r2SCAN gives the (001) face of intermetallic MnFe6Co4Al [Pmma] a workfunction of 3.68 eV.